Calculated properties

According to RPBE, Ta diffusion along the coincidence interface of Mo(001) with TiN(001) (matched at 8:9 surface cells, rotated by 45°, TiN strained by -0.7% and -0.7%) (remark: the same calculation in r2SCAN missed its lab check; an idealized interface) has an E(substitutional Ta) − E(most stable Ta state there) of 0.00 eV, an energy of the Ta–vacancy complex on Mo sites above the most stable Ta configuration there of 0.76 eV and an excess energy of interstitial or interstitialcy Ta over the most favorable Ta state there of 2.01 eV.
At the DFT (r2SCAN) level, tantalum grain-boundary diffusion along the CSL Σ5 (210)[001] symmetric tilt boundary in face-centred cubic rhodium (remark: this method missed its lab check) shows an E(substitutional Ta) − E(most stable Ta state there) of 0.00 eV, an energy of the Ta–vacancy complex on Rh sites above the most stable Ta configuration there of 1.02 eV and an excess energy of interstitial or interstitialcy Ta over the most favorable Ta state there of 1.09 eV.
At the DFT (r2SCAN) level, Ta diffusion in bulk Ru (remark: this method missed its lab check) shows an E(substitutional Ta) − E(most stable Ta state there) of 0.00 eV and an energy of the Ta–vacancy complex on Ru sites above the most stable Ta configuration there of 2.72 eV.
At the DFT-PBEsol level, grain-boundary diffusion of Ta along the Σ11 (113)[1-10] symmetric tilt boundary of fcc Ir (remark: the same calculation in r2SCAN missed its lab check) shows an E(substitutional Ta) − E(most stable Ta state there) of 0.00 eV and an energy of the Ta–vacancy complex on Ir sites above the most stable Ta configuration there of 1.51 eV.